First-principles data

According to r2SCAN+rVV10, the reaction O-H* + O-Ta(OEt)4* → (O)2Ta(OEt)3* + EtOH (later ligand exchange; following O-H* + Ta(OEt)5 → O-Ta(OEt)4* + EtOH; the grafted Ta is bonded to one O and one OH of the surface) on amorphous SiO2 surface with 4.1 OH groups per square nanometer (in-plane supercell area of 1.45 nm²) (remark: one patch of a glass that a learned potential made; charges from the smooth valence density) has a Bader charge Q_B (reacting H, TS) of 0.65 e and a Bader charge Q_B (reacting Ta, TS) of 2.95 e.